Simulation summary

Calculations on the In$_{\mathrm{Ga}}$-Zn$_{\mathrm{Ga}}$ associate in beta-Ga$_{2}$O$_{3}$ (charge 0, spin 1/2, on the Ga site with 4 O at a mean 1.84 Å and the Ga site with 6 O at a mean 2.00 Å, about Cs symmetry, nucleus: Zn with 4 O at 1.88 to 2.02 Å, part of the defect, 2.02 Å from the atom with the most spin) with PBEsol on HSE06 geometries yield an eQV_zz/h (⁶⁷Zn) of 22.0 MHz and a Voronoi spin population of the atom of 0.050 electrons.
With r2SCAN on HSE06 geometries, we obtain for Tc on Ga's site in InGaZnO4 [P2/m] (Ga and Zn ordered in rows, charge +1, spin 3/2, about Cs symmetry, nucleus: Zn with 4 O at 1.96 to 2.02 Å, 3.41 Å from the atom with the most spin, mean of 2 alike) an eQV_zz/h (⁶⁷Zn) of 10.6 MHz and a Voronoi spin population of the atom of 0.008 electrons.